First-principles data

r²SCAN+rVV10 predicts that ClF3 on fluorinated TiO2(101) (anatase) carrying 5.2 terminal F and 5.2 bridging F per square nanometre (coverage 0.86 per nm², intact) has a shortest nonbonded distance from adsorbate Cl to surface F of 2.73 Å and a largest change in Cl-F bond length on adsorption of 0.030 Å.